formula & symmetry & method & ΔH_f [eV per atom] \\
\hline
NaInO2 (sodium indate) & #166 & SevenNet-l3i5 (machine-learned potential) & -1.65 \\
Cd2Sn2Se3Te & Amm2 & r²SCAN+rVV10 & -0.37 \\
ScO2 & Fm-3m & RPA@r²SCAN & -2.75 \\
Si3CSe8 & #5 & r2SCAN meta-GGA & -0.12 \\